Calculated properties

Ba/Ta co-substituted Pca2₁ HfO2 (Ba on 3.12% of cation sites, Ta on 6.25% of cation sites), stress-free, one quasi-random Hf29Ta2BaO64 cell / r2SCAN+rVV10 (remark: not checked against measurements) / mean electronic dielectric constant: 4.79
wurtzite gallium mononitride (P63mc), complex of a fluorine dopant on a nitrogen site and an iron dopant on a gallium site (F_N–Fe_Ga), charge +1, spin 2, about Cs symmetry, nucleus: F with 3 Ga at 2.09 to 2.14 Å, part of the defect, 2.68 Å from the atom with the most spin / PBEsol on HSE06 geometries (remark: in a test radical the isotropic part was over 25% off the all-electron value) / isotropic part of the fluorine-19 hyperfine coupling: -58.4 MHz / anisotropic ¹⁹F hyperfine constant b (A∥ = a + 2b): 2.54 MHz
gaseous BHBr2, name: dibromoborane / binary-encounter-Bethe (BEB) theory on G0W0 levels//ωB97X-D3(BJ) (remark: not checked against measurements) / total electron-impact ionization cross section Q_ion(100 eV): 9.83 Å² / total electron-impact ionization cross section Q_ion(200 eV): 7.35 Å² / total electron-impact ionization cross section Q_ion(500 eV): 4.11 Å² / total electron-impact ionization cross section Q_ion(1000 eV): 2.44 Å²
reaction Ir(MeCp)(cod)* → Ir(MeCp)* + cod* on Ir(211), cod: 1,5-cyclooctadiene / rev-vdW-DF2 (remark: this method missed its lab check; an adsorbate's ring lies on the surface, and has nearly left its metal; DFT didn't follow the whole path; an earlier saddle may be higher) / activation energy from the adsorbed reactant: 0.78 eV
substitutionally Ti-doped Zn2SnO4 (P4122) (12.5% of Zn sites, 3.1×10²¹ cm⁻³), periodic array of neutral dopants, site beside 6 O, at the undoped r2SCAN lattice, no spin-orbit coupling / r2SCAN (remark: the same calculation in HSE06 missed its lab check; the mass is rough, as the band is strongly mixed) / electron optical mass: 0.707 mₑ / bare plasma energy: 2.45 eV
CH4 on vicinal-silanol-terminated α-quartz SiO2(10-10) (7.6 silanols per nm²), coverage 0.76 per nm², intact / RPBE-D3//r2SCAN+rVV10 (remark: the same calculation in r2SCAN+rVV10 missed its lab check) / ΔE_ads (negative means binding): -0.14 eV
Ti(C6H6)2 adsorbed on Si-terminated C54-TiSi2(111) precovered with 3.9 N(CH3)2 per nm², 1.82 nm² cell / rev-vdW-DF2 (remark: this method missed its lab check on clean surfaces) / binding energy to the surface (negative if bound): -0.53 eV
bcc W Σ5 (210)[001] symmetrical tilt grain boundary with P impurity, one solute atom per 0.90 nm² / PBEsol (remark: only its sign in r2SCAN was checked against measurements; may depend strongly on the coverage) / effect of solute on work of separation, per solute atom, Rice-Wang (positive = cohesion-enhancing, negative = embrittling), without solute rearrangement to other surface sites: -0.82 eV
fluorinated monoclinic HfO2(-111), with 18.3 F per nm², O atom (bonded to C) of intact adsorbed CoCp(CO)2, coverage 0.76 per nm² / HSE06 ΔSCF on r2SCAN+rVV10 geometries (remark: not checked against measurements; the surface is metastable, as it has a lower form; a bond of the surface opens) / core-level O 1s binding-energy shift (relative to O bonded to C in gaseous CoCp(CO)2): 0.39 eV
rhombohedral lanthanum aluminium oxide, vanadium dopant on an aluminum site / HSE06 / d_NN(V–O) at q = +2: 1.86 Å / magnitude of the V displacement from its lattice site for defect charge +2: 0.00 Å / d_NN(V–O) at q = +1: 1.87 Å / magnitude of the V displacement from its lattice site for defect charge +1: 0.00 Å / d_NN(V–O) at q = 0: 1.96 Å / magnitude of the V displacement from its lattice site for defect charge 0: 0.00 Å
MgO (Fm-3m), F on O's site next to F on O's site, charge +1, spin 1/2, about D2h symmetry, nucleus: O with 6 Mg at 2.09 to 2.12 Å, 3.64 Å from the atom with the most spin, mean of 8 alike / HSE06 (remark: this charge is never the stable one) / principal component of A(¹⁷O) with the smallest absolute value: -14.7 MHz / oxygen-17 hyperfine interaction tensor eigenvalue with the middle absolute value: -14.7 MHz / ¹⁷O principal hyperfine coupling constant (largest in magnitude): -15.6 MHz / core-polarization contribution to the ¹⁷O isotropic hyperfine coupling constant: -0.21 MHz
4H-carborundum, complex of a vanadium dopant on a silicon site and a carbon monovacancy, on the hexagonal site of C and the hexagonal site of Si, net spin 2 μB at charge +1 and 1 μB at charge 0 / HISS (remark: the spin is unsure; from an extrapolated curve; such barriers missed their lab check, and real ones can be far lower) / E_b,n (classical, CC diagram, q = +1 before capture): 0.90 eV
ordered Sc0.125Al0.875N (Cm), bismuth dopant on an aluminum site, chemically ordered alloy, 2a site, 4 N neighbors, mean bond length 1.91 Å / r2SCAN / μ_Bi in the PAW sphere at defect charge state q = -1: 0.27 μB
complex of AlH(CH3)Cl with Ti(CH3)Cl3 formed when AlH(CH3)2 and TiCl4 exchange ligands in the gas phase, singlet / ωB97M-V//ωB97X-D3(BJ) (remark: not checked against measurements) / enthalpy relative to the separated reactants at 298 K: -92.5 kJ/mol
rock-salt MgO with 1 B for Mg and 1 Li for Mg in 16 formula units, lowest arrangement found, stress-free, space group Cm, pseudocubic axes a ≤ b ≤ c / PBEsol (remark: not checked against measurements) / unit-cell dimension a: 4.201 Å / unit-cell edge length b: 4.201 Å / c: 4.231 Å / V_f.u.: 18.66 Å^3 / max. cell-angle deviation from 90°: 0.7 deg
adsorption system of ClF3 on hydroxylated Y2O3(111) (bixbyite), 3.1 bridging OH nm^-2, coverage 0.52 per nm², reacted: split into F2Cl (on O and Y) and F (on Y), 1 Cl-F bond opened / RPBE-D3//r2SCAN+rVV10 (remark: not checked against measurements; other products may be lower) / reaction energy for chemisorption from the gas, with reaction at the surface (negative = exothermic): -4.21 eV
gas-phase reaction CoCp(CO) + Si(OOH)(OSiH3)3 → CoH(OOSi(OSiH3)3)Cp(CO), second reactant: a molecular model of a hydroperoxide; surface modeled: silica / PBE0-D3(BJ)//ωB97X-D3(BJ) (remark: not checked against measurements) / enthalpic barrier at 298 K from infinitely separated reactants along the triplet reaction path: 85.0 kJ/mol
gas-phase ion-pair formation e⁻ + V(OH)(OEt)3 → V(OH)(OEt)2⁺ + OEt⁻ + e⁻ / B2GP-PLYP-D3(BJ)//ωB97X-D3(BJ) (remark: not checked against measurements) / reaction threshold energy from thermochemistry at 0 K: 8.50 eV
the gas-phase protolysis WO(OH)2Cl2 + H2O → WO(OH)3Cl + HCl / CCSD(T)//ωB97X-D3(BJ) (remark: the same calculation in ωB97M-V missed its lab check on transition metals' reaction enthalpies) / ΔH of reaction at 298 K: 10.4 kJ/mol
HfC (hafnium(IV) carbide) (Fm-3m), manganese dopant on a hafnium site (Mn_Hf) / RPBE on r2SCAN geometries (remark: not checked against measurements) / dissolution energy of Mn with elemental bulk Mn and Hf as reference states: 3.51 eV
(100) surface of molybdenum, initially bare, with 1.3 sulfur atoms added per square nanometer, recoil ejection of Mo from the surface, kick along the outward normal to the Mo atom, which has 9 Mo-Mo and 1 Mo-S bonds to the surface and lies 1.42 Å below the highest atom, 0.79 nm² cell at 0 K, one trajectory after a recoil of 7.485 eV / r2SCAN molecular dynamics / net upward shift of the molybdenum atom 160.99 fs into the trajectory: 3.54 Å / net upward shift of the molybdenum atom 207.7 fs into the trajectory: 4.02 Å
Si(111), with one OH on each top Si atom, etch step (*Si)3Si(OH) + HBr(g) → (*Si)2SiBr(OH) + *SiH (HBr breaking the Si-Si back bond), 1.15 nm² cell / HSE06-D3(BJ)//r2SCAN+rVV10 (remark: not checked against measurements) / reaction energy from separated reactants to product: -0.37 eV
aqueous-phase Ge–O bond scission in the cluster model Ge(GeH3)2(OH)–OGeH3 of native GeOx, etchant HCl, 3 further explicit waters, etchant at 1 mol/L, its parts already together, associative path / ωB97M-V/C-PCM//B3LYP-D4 (remark: this method missed its lab check) / Gibbs energy of activation at 25 °C taken as the largest increase from the reactants or any preceding minimum: 11.7 kJ/mol / log10 of the per-bond transition state theory rate in s⁻¹ at 25 °C with 1 M preformed etchant complex: 10.8
gaseous Nb(SiMe3)Cl4, name: tetrachloro(trimethylsilyl)niobium / ωB97M-V//ωB97X-D3(BJ) / Nb 4d character of the excess-electron orbital in the relaxed anion: 75 % / Cl 3p character of the excess-electron orbital in the relaxed anion: 20 % / fraction of the relaxed anion's excess-electron orbital outside the occupied free-atom shells: 5 % / rms radius of the added electron's orbital at the anion equilibrium geometry: 1.6 Å